First-principles data

At the r²SCAN level, K3Mg20In14 (space group Pm-3m) shows an intraband plasma frequency of 2.42 eV, an rms band velocity at the Fermi level of 5.53 ×10⁵ m/s and a ρ0λ product of 50.4 ×10⁻¹⁶ Ω m². According to r²SCAN, La6ScGe2S14 (space group #143) has an intraband plasma frequency of 0.76 eV, an rms band velocity at the Fermi level of 1.80 ×10⁵ m/s, a ρ0λ product of 158 ×10⁻¹⁶ Ω m², a min. plasma freq. of 0.32 eV, a max. plasma freq. of 1.24 eV and a ρλ product along the best axis of 61.4 ×10⁻¹⁶ Ω m².